According to DFT-r2SCAN, Y on the Ba site (10-fold site) in Ba$_{3}$AlO$_{5}$ [I4/mcm, tetragonal] (sublattice concentration 1/24) has a ΔV/V (per-atom volumes) of -0.143 %.